Calculated properties

formula & space group & system & theory & remark & result \\
\hline
TiMoTaC₃ & C2/m & (010) surface plane, slab thickness = 4.6 Å & MS-PBEl & - & density of states within about 0.2 eV of the Fermi energy 0.489 states/eV per atom \\
La₃Ni₄Si₂ & C2/m & - & TASK & - & density of states within about 0.2 eV of the Fermi energy 0.698 states/eV per atom \\
ZrPd₅Zn₄ & P4/mmm & (110) surface plane, slab thickness = 8.5 Å & HSEsol & doubtful & density of states within about 0.2 eV of the Fermi energy 0.390 states/eV per atom \\
NbWMo₂C₂ & P2₁ & (001) surface plane, slab thickness = 6.1 Å & HSE06 hybrid DFT & - & density of states within about 0.2 eV of the Fermi energy 0.516 states/eV per atom \\
YSc₅S₆ & C2/m & (010) surface plane, slab thickness = 16.5 Å & r2SCAN+SOC & - & density of states within about 0.2 eV of the Fermi energy 0.450 states/eV per atom \\
Sc₂SbTe & P6₃/mmc & - & r2SCAN meta-GGA & - & density of states within about 0.2 eV of the Fermi energy 0.571 states/eV per atom \\
Fe₂Co₃ & - & (0001) film, approx. thickness: 8 Å, orientation: {111} (parent cubic basis), substitution: Ni for outermost Co & HSE06 hybrid DFT & doubtful: the cells may be in different spin or electronic states, so their differences needn't come from the stated change & density of states within about 0.2 eV of the Fermi energy 0.168 states/eV per atom; degree of spin polarisation around E_F 12.53 % \\
HfZrMoZn & P4mm & (110) surface plane, slab thickness = 4.8 Å & r2SCAN+SOC & - & density of states within about 0.2 eV of the Fermi energy 0.848 states/eV per atom \\
ScPdIn2 & - & (001) film, about 11 Å thick (on the ordered crystal's own axes) & BEEF-vdW & - & density of states within about 0.2 eV of the Fermi energy 0.634 states/eV per atom \\
Sr5MgIn4 & P4/mmm & (110) surface, 5.7 Å film & HSE12s & - & density of states within about 0.2 eV of the Fermi energy 0.739 states/eV per atom \\
SrPt₂Ge & P6₃/mmc & (112̄0) surface plane, slab thickness = 10.8 Å & r2SCAN meta-GGA & doubtful & density of states within about 0.2 eV of the Fermi energy 0.381 states/eV per atom \\
LaCoC & P2₁/c & (010) surface plane, slab thickness = 9.4 Å & HSE06 hybrid DFT & - & density of states within about 0.2 eV of the Fermi energy 0.158 states/eV per atom \\